{"formula": "α-cristobalite SiO2(101) with 4.9 OCH3 per nm²", "case": "etch step (*O)3Si(OCH3) + HF(g) + H2O(g) → (*O)2SiF(OCH3) + *OH + H2O(g) (HF breaking the Si-O back bond, with H2O as the proton's relay), 1.63 nm² cell", "xc": "HSE06-D3(BJ)//r2SCAN+rVV10", "calculated electronic band gap of the thin slab prior to the step, with surface states included [eV]": 6.95, "E_HOMO (slab, before reaction, vs. vacuum) [eV]": -7.59, "energy of the lowest unoccupied state of the initial slab, referenced to vacuum [eV]": -0.64, "calculated thin-slab energy gap at the reaction saddle point, taking surface states into account [eV]": 6.63}
{"formula": "β-Si₃N₄(0001) functionalized with 6.0 NH₂ and 6.0 NH per square nanometer", "case": "reaction N-H* + Ti(OEt)4 → N-Ti(OEt)3* + EtOH (first ligand exchange), slab area 1.50 nm² per cell", "xc": "r2SCAN+rVV10", "calculated thin-slab band gap with surface states for the starting surface [eV]": 3.70, "calculated E_LUMO − E_HOMO of the thin slab in the TS configuration (surface states counted) [eV]": 2.48, "calculated energy gap of the reacted thin slab including surface states once any gaseous product has left [eV]": 2.75}
{"formula": "H-terminated Si(111) (one H per surface Si atom)", "case": "etch step (*Si)SiI3 + HI(g) → *SiH + SiI4(g) (HI breaking the last Si-Si back bond), supercell cross-section 1.15 nm²", "xc": "HSE06-D3(BJ)//r2SCAN+rVV10", "remark": "its k-points omit Γ, so the gap may be too wide", "calculated electronic band gap of the thin slab prior to the step, with surface states included [eV]": 1.85, "E_HOMO (slab, before reaction, vs. vacuum) [eV]": -5.55, "energy of the lowest unoccupied state of the initial slab, referenced to vacuum [eV]": -3.69, "calculated thin-slab E_gap incl. surface states after reaction and desorption of any volatile product [eV]": 1.85, "highest occupied energy level of the slab relative to vacuum after the reaction step and removal of any gaseous product [eV]": -5.30, "E_LUMO of the reacted slab (E_vac = 0, any gas product removed) [eV]": -3.45}
{"formula": "clean (0001) surface of AlN with aluminum adatoms in a 2×2 pattern", "case": "reaction SiH2Cl2(g) → SiH2Cl* + Cl* (dissociative adsorption; SiH2Cl goes to the Al rest atom and Cl to the Al adatom) at an adatom and the nearest rest atom (bare Al and bare Al), slab area 1.00 nm² per cell", "xc": "HSE06-D3(BJ)//r2SCAN+rVV10", "remark": "its k-points omit Γ, so the gap may be too wide", "calculated thin-slab band gap with surface states for the starting surface [eV]": 1.88, "pre-reaction HOMO level of the slab relative to E_vac [eV]": -4.66, "E_LUMO of the slab vs. vacuum (before the step) [eV]": -2.78}